Computed values

Mo1 Se1 Te1 (R3m), nanosheet, thickness of 2 layers by r2SCAN+D3(BJ) → mean nearest-neighbour distance 2.598 Å, thickness t measured between outermost atomic centres 10.22 Å, average spacing between adjacent layers 6.768 Å
akimotoite (MgSiO3) (R-3), (10-11) surface, 15.6 Å film by PBE+D3(BJ) → ionisation energy 5.5 eV
Ga4Al2N3P3 (P3m1), neutral P-on-N antisite (site 1 of 3), 36-atom cell by DFT-PBE → average outward relaxation of the first-neighbor shell around the defect 0.300 Å, maximum host-atom displacement Δr$_{max}$ 0.349 Å
Al6 Pt2 Ti1 (C2/m), Al-site Pb (PbAl) (4-fold site), on 1 of 24 sublattice sites by DFT-PBE → density of states N(E) averaged over approximately E$_{F}$ ± 0.4 eV 0.609 states/eV per atom